BrCuI<sub>3</sub>In in P1, triclinic, substitutional Se on the I site (site 3 of 3), on 1 of 15 sublattice sites by PBEsol → net spin moment of the cell 0.980 μB, largest spin moment on one atom 0.257 μB
(110)-oriented C<sub>5</sub>Hf<sub>4</sub>Zr surface in I4/m, tetragonal, film thickness 15.5 Å by HISS → theoretical band gap 0.00 eV
Ge<sub>2</sub>MnNi<sub>4</sub>Si<sub>4</sub> in C2, monoclinic by LDA → density of states within about 0.4 eV of the Fermi level 0.446 states/eV per atom, spin polarisation near the Fermi level -17.15 %, largest spin moment on one atom 3.412 μB
L12 InNi<sub>3</sub>, substitutional Pt on the Ni site, on 1 of 24 sublattice sites by optPBE-vdW (remark: doubtful: it includes the strain energy of another functional's geometry) → substitution energy -0.50 eV
Ag<sub>3</sub>Au<sub>12</sub>Ga in P4/mmm, tetragonal, neutral Au monovacancy (site 3 of 5), periodic cell with 32 atoms by r2SCAN → mean outward shift of the defect site's first shell of neighbours -0.030 Å, largest shift of a host atom 0.069 Å
Na3LaCl6 in R-3, (10-10) surface, 8.1 Å film by PBEsol → electron affinity 3.04 eV
Ba2Cu3O5 in C2/m, Li substituting for Cu (4-fold site), 1 in 15 by r2SCAN+rVV10 → density of states within about 0.4 eV of the Fermi level 0.364 states/eV per atom
(100)-oriented F<sub>6</sub>SrTe surface in C2/m, monoclinic, film thickness 4.5 Å by HSE06 → theoretical band gap 5.07 eV
NbSiY in P4/nmm, tetragonal by LDA → density of states within about 0.4 eV of the Fermi level 0.829 states/eV per atom
Al<sub>4</sub>SrY in F-43m, cubic, neutral Sr monovacancy, 24 atoms per supercell, pure elements as reference by HSE06 (remark: doubtful: it includes the strain energy of another functional's geometry) → defect formation energy 1.45 eV
AsPbRb in P6<sub>3</sub>mc, hexagonal, substitutional Au on the Pb site, on 1 of 8 sublattice sites by SCAN+rVV10 (remark: doubtful: the moment doesn't fit the electron count, so bands are partly filled on this k-mesh) → net spin moment of the cell 0.556 μB, largest spin moment on one atom 0.086 μB
(110)-oriented LuMoO<sub>6</sub>Ra<sub>2</sub> surface in Fm-3m, cubic, film thickness 5.9 Å by HISS → theoretical band gap 0.00 eV